compound, system, theory, remark, result
silicon (Si), "V(Si)–Ge(Si) center, in the lowest form on its migration path", HSE06, a rival form or path lies close; the same calculation in r2SCAN missed its lab check, lowest principal value of the elastic dipole (positive if it expands the crystal) (charge 0) -19.6 eV; middle principal value of the elastic dipole (positive if it expands the crystal) (charge 0) -19.2 eV; highest principal value of the elastic dipole (positive if it expands the crystal) (charge 0) 1.2 eV
bond scission of adsorbed CHCHC that gives CHC* and CH* on Si-terminated MoSi2(112) with the tetragonal crystal structure, -, r2SCAN+rVV10//rev-vdW-DF2, the same calculation in rev-vdW-DF2 missed its lab check; a much lower path may exist, activation barrier from the adsorbed reactant 2.48 eV